Computed values

| Compound | Symmetry | Case | Functional | Remark | Conduction band minimum below the vacuum level [eV] |
|---|---|---|---|---|---|
| ZrTiN2Cl2 | No. 25 | two-dimensional (2D) nanosheet, thickness of 3 layers | PBE+D3(BJ) | doubtful | 5.22 |